At the PBEsol level, SrCaRu2O6 in I-42m (+2% biaxial strain in the (001) plane) shows a near-Fermi-level density of states (DOS, window half-width ≈ 0.2 eV) of 0.757 states/eV per atom, a spin polarization ratio near the Fermi energy of -23.29 %, a largest local spin magnetic moment μ<sub>spin</sub> of 0.280 μ_B, a strain energy of 1.930 meV per atom and an average in-plane stress (σ<sub>xx</sub> + σ<sub>yy</sub>)/2 (tensile > 0) of 1.091 GPa.
According to PBEsol+D3(BJ), a sheet of SnSSe (remark: doubtful) has an ionization potential of 6.41 eV.